DFT results

crystal & symmetry & functional & formation energy from the elements [eV atom⁻¹] \\
\hline
BaCr5Se8 & C2/m & r²SCAN & -1.0 \\
Ba8CuSi16 & Pm & r²SCAN & -0.4 \\
CrNi9Zn2 & P4/mmm & r²SCAN & -0.1 \\
TiPt2Cu & I4/mmm & r²SCAN & -0.8 \\
Mg3Au4Ga4 & Immm & r²SCAN & -0.4 \\
K2ZrGeS5 & Cmc21 & r²SCAN+rVV10 & -1.3 \\
Rh2VIn & P4/mmm & r²SCAN & -0.5 \\
MgHg2S3 & Imm2 & r²SCAN+rVV10 & -0.7 \\
NiGaSi & P4/nmm & r²SCAN & -0.4 \\
TiPdGe & P-62m & r²SCAN & -0.7 \\
ZrTiIr & Imma & r²SCAN & -0.8 \\
ThPt & Cmcm & r²SCAN & -1.3 \\
Rb2MgBr4 & I4/mmm & r²SCAN+rVV10 & -1.9 \\
ScCo & Pm-3m & r²SCAN & -0.3 \\
Zn2GaAl8 & C2/m & r²SCAN & 0.0 \\
PbOsO4 & Cmcm & r²SCAN & -1.2 \\